Computed values

An O atom (in ClHO2V; bonded to V) of the adsorbed product of the step O-VOCl2* + H2O → O-VOCl(OH)* + HCl (earlier: VOCl3 binds at O-H and loses Cl as HCl) on silanol-terminated SiO2 (α-cristobalite, (101) face) with 4.9 single ≡Si–OH sites per nm² (coverage 0.61 per nm²) was studied in r²SCAN+rVV10 (remark: the product may have lower forms), where its interatomic distance between bonded O and V atoms equals 1.57 Å and its height h above the top non-H atom of the adsorbate-free slab equals 1.9 Å.